Simulation summary

| formula | space group | case | functional | remark | result |
|---|---|---|---|---|---|
| V$_3$O$_7$ (trivanadium heptoxide) | P2$_1$ | - | r²SCAN+U | - | other spins edge below the valence band top 1.36 eV; other spins edge above the conduction band bottom 0.31 eV |
| CoFe$_2$GaN | P4/mmm | - | r²SCAN + spin-orbit coupling | - | orbital moments (spins along c, Fe) 0.016 μB; orbital moments (spins along a, Fe) 0.044 μB; orbital moments (spins along a, Co) 0.025 μB |
| AmNaO$_{12}$Sr$_2$Ti$_4$ | P$\bar{4}$2m | - | r2SCAN | - | field gradient Vzz (Na) -0.44 ×10²¹ V/m²; field gradient's asymmetry (Na) 0.12; quadrupole coupling size (Na) 1.12 MHz; highest NQR line (Na) 0.560 MHz; field gradient Vzz (Ti) -1.60 ×10²¹ V/m²; field gradient's asymmetry (Ti) 0.53 |
| CuAlSe$_2$(110) deposited on Si(110) | - | - | HSE06 | not checked against measurements | conduction offset (film less substrate) 0.49 eV |
| BaCr$_2$P$_2$ | I4/mmm | - | r2SCAN | - | colour CIELAB (a*) -3 |
| CsTlRuCl6 | P312 | - | r²SCAN+rVV10 shifted to the HSE06 gap | - | direct absorption at 589 nm 16 per μm; efficiency of an ideal solar cell 0.5 μm thick by direct absorption 12.8 % |
| CaIrGeSi2 | I4mm | - | r2SCAN | - | quadrupole coupling size (Ir) 96.9 MHz; highest NQR line (Ir) 48.5 MHz |
| Zr3FeZn2 | Cmmm | - | r²SCAN + spin-orbit coupling | - | magnetic anisotropy constant 0.0097 MJ/m³; magnetic anisotropy energy 0.0065 meV per magnetic atom |
| NiP$_2$Zr$_2$ | P6$_3$/mmc | mobile holes (h⁺) | r²SCAN + spin-orbit coupling | The undoped crystal's own electrons and holes change the coefficient by 10 μV/K or more up to 10²¹ per cm³ at 300 K, up to 10²¹ at 600 K and up to 10²¹ at 900 K, and the second set's often at heavier doping and lower temperature too. Those values, of which some even have their sign reversed, hang on the overlap, and on giving electrons and holes the same relaxation time. r2SCAN can close a real gap. HSE06 gives these bands no gap | Seebeck coefficient at 300 K (doping 1e+21 per cm³) 2 μV/K |
| Cl$_{12}$RhSbTl$_4$ | P4/mmm | - | r²SCAN+rVV10 shifted to the HSE06 gap | - | direct absorption at 589 nm 9.8 per μm |
| AuCsH$_3$N | C2/c | - | HSE06 + spin-orbit coupling | - | undoped Seebeck coefficient (600 K) -19 μV/K; undoped Seebeck coefficient (900 K) -26 μV/K |
| In$_{0.1875}$Al$_{0.8125}$As$_{0.3125}$P$_{0.6875}$/GaAs heterostructure, (001) orientation, at the in-plane lattice constant of GaAs | - | - | HSE06 + spin-orbit coupling | - | electron barrier from the first layer into the second -0.007 eV |
| Zr3NiIrAuZn3 | P-6 | - | r2SCAN | - | field gradient Vzz (Ir) 39.6 ×10²¹ V/m²; field gradient's asymmetry (Ir) 0.00; quadrupole coupling size (Ir) 781 MHz; highest NQR line (Ir) 391 MHz |
| CuEu | Pnma | - | r²SCAN+U | - | Curie Weiss temperature 132 K |
| Pmmn Cu3Sn(100) on P41212 SiO2(101) | - | - | r²SCAN+rVV10 | - | interface dipole 0.34 eV |
| δ-tantalum oxynitride | - | - | r2SCAN | - | rms displacement at 298 K (Ta, c) 0.061 Å; rms displacement at 298 K (Ta, perpendicular to c) 0.056 Å; rms displacement at 298 K (O, c) 0.092 Å; rms displacement at 298 K (O, perpendicular to c) 0.082 Å; rms displacement at 298 K (N, c) 0.065 Å; rms displacement at 298 K (N, perpendicular to c) 0.080 Å |
| As$_2$AuPdSr$_2$ | P$\bar{6}$m2 | - | r2SCAN | - | field gradient Vzz (Au) 39.3 ×10²¹ V/m²; field gradient's asymmetry (Au) 0.00 |
| In2VF4 | I4/mmm | - | r²SCAN + spin-orbit coupling | - | magnetic anisotropy constant 0.018 MJ/m³; magnetic anisotropy energy 0.014 meV per magnetic atom |
| Co$_2$LaMn | Pmmn | - | r²SCAN + spin-orbit coupling | - | magnetic anisotropy constant 0.15 MJ/m³; magnetic anisotropy energy 0.024 meV per magnetic atom; magnetic anisotropy field 0.40 T; magnetic hardness parameter 0.46; bound on the energy product 171 kJ/m³ |
| Al$_2$IrLaPt | P4/nmm | 193Ir Mössbauer spectrum | r2SCAN | - | quadrupole splitting (Ir) 4.28 mm/s; field gradient Vzz (Ir) 27.7 ×10²¹ V/m²; field gradient's asymmetry (Ir) 0.00 |
| TiNiRuPt | Pmmm | - | r2SCAN | - | field gradient Vzz (Pt) 11.9 ×10²¹ V/m²; field gradient's asymmetry (Pt) 0.31 |
| BY | R$\bar{3}$m | - | r²SCAN+rVV10 | - | states at Fermi level 0.64 per eV per atom; unenhanced Sommerfeld coefficient 3.02 mJ/(mol K²) |
| Cr$_3$Mg$_2$O$_8$ | P$\bar{1}$ | - | r²SCAN+U shifted to the HSE06 gap | - | direct absorption at 589 nm 3.8 per μm |
| FeO$_5$ScSr$_2$ | Cmc2$_1$ | - | r²SCAN+U | - | rms displacement at 298 K (Sr, a) 0.070 Å; rms displacement at 298 K (Sr, b) 0.073 Å; rms displacement at 298 K (Sr, c) 0.090 Å; rms displacement at 298 K (Fe, a) 0.061 Å; rms displacement at 298 K (Fe, b) 0.072 Å; rms displacement at 298 K (Fe, c) 0.076 Å |
| β-iron selenide | P4/nmm | - | r²SCAN+rVV10 shifted to the HSE06 gap | - | computed onset above band gap 0.04 eV; onset of direct absorption at 10 per μm 2.54 eV; direct absorption at 589 nm 2.0 per μm; efficiency of an ideal solar cell 0.5 μm thick by direct absorption 19.9 % |
| 2D heterostructure PtSe$_2$/Bi$_2$Te$_2$Se | - | - | r²SCAN+rVV10 with HSE06 band edges | this method failed a lab check: barrier for holes | hole barrier from the lower sheet into the upper 0.199 eV |
| Al$_{16}$Hf$_6$Rh$_7$ | Fm$\bar{3}$m | - | r2SCAN | - | lowest plasmon 18.74 eV |
| Nb$_2$O$_8$ZnZr | P2 | Nb on the Zr site (Nb$_{\mathrm{Zr}}$) | r²SCAN with HSE06 band edges | - | classical barrier to nonradiative capture (hole capture at charge 0) 4.60 eV |
| Au$_2$Se | Pn$\bar{3}$m | 197Au Mössbauer spectrum | r²SCAN+rVV10 | - | quadrupole splitting (Au) -5.04 mm/s; field gradient Vzz (Au) -47.5 ×10²¹ V/m²; field gradient's asymmetry (Au) 0.00 |
| tetragonal dysprosium niobate | - | O-site F (F$_{\mathrm{O}}$), growth conditions giving the lowest defect formation energy | r²SCAN with HSE06 band edges | further charges may be stable | formation energy with Fermi level in mid gap -0.42 eV |
| Ba$_2$Cu$_3$F$_{12}$Rh | R$\bar{3}$m | - | HSE06 | - | computed band gap 0.19 eV |
| Ca2ThSi8O20 | I422 | Nb on Th's site | r²SCAN with HSE06 band edges | - | unpaired electrons (charge -1) 2 |